Simulation summary

TiSnS2Se2 (Pm); PBE+D3(BJ); volumetric mass density 4.827 g cm⁻³; mean nearest-neighbour (NN) spacing 2.507 Å; cell length a 5.866 Å; unit-cell edge length b 3.536 Å; cell parameter along the c axis 6.446 Å; lattice angle β of the conventional cell 90.41 degrees
CdSnP2 (R3m, rhombohedral), -0.75% uniaxial strain along [0001]; PBEsol; cell length a 4.174 Å; cell parameter along the c axis 20.06 Å; volumetric mass density 4.824 g cm⁻³; mean nearest-neighbour (NN) spacing 2.497 Å; minimum distance from Cd to its nearest neighbors 2.484 Å; first-shell Cd bond distance (max.) 2.615 Å; vs measured: unstrained CdSnP2 (chalcopyrite, I-42d): density = 4.86 g/cm³ (from lattice constants)
Mg2ZnO3 (P-3m1, trigonal), +2.4% biaxial strain in the (0001) plane; rigid-ion Morse (force field); average volume per atom 9.7 Å^3/atom
klockmannite CuSe (P63/mmc), -1.5% biaxial strain in the (0001) plane; PBE; density of electronic states g(E) within roughly 0.4 eV on either side of the Fermi level 0.331 states/eV per atom; strain energy 5.626 meV atom⁻¹; ⟨σ_∥⟩ (tension positive) -2.901 GPa
PtCuAl3 (P3m1, trigonal); PBE; bulk modulus K 124 GPa
Al2ZrO5 (Cmcm, orthorhombic); r2SCAN; m_e* 1.49 m_e
CsK3Hg4Sb4 (P2/m, monoclinic), +3% uniaxial strain along [100]; PET-OMat-S (machine-learned potential); strain energy 4.993 meV atom⁻¹; uniaxial normal stress (compression negative) 1.392 GPa
BaMgSeTe (R3m, rhombohedral); PBE; volumetric mass density 4.854 g cm⁻³; mean nearest-neighbour (NN) spacing 3.045 Å; cell length a 4.466 Å; cell parameter along the c axis 21.88 Å; mean Se-site bond distance (CN = 6) 3.105 Å
MnZrO3 (R3c); SevenNet-0 (machine-learned potential); average volume per atom 12.7 Å^3/atom
moncheite (PtTe2); PBE+D3(BJ); cell length a 4.048 Å; cell parameter along the c axis 5.052 Å; volumetric mass density 10.43 g cm⁻³; mean nearest-neighbour (NN) spacing 2.701 Å; vs measured: a = 4.01, c = 5.2 Å (CdI2 type (C6)), density = 10.16 g/cm³ (moncheite)
HfZr2Ni3 (Amm2, orthorhombic); PET-OMat-S (machine-learned potential); lowest Γ-point phonon frequency excluding acoustic modes (imaginary reported as negative) 70.25 cm^-1
TaWAs2 (Pmm2, orthorhombic), -3.6% biaxial strain in the (100) plane; LDA+SOC; density of electronic states g(E) within roughly 0.2 eV on either side of the Fermi level 0.396 states/eV per atom; mean carrier speed at the Fermi energy 4.051 10⁵ m/s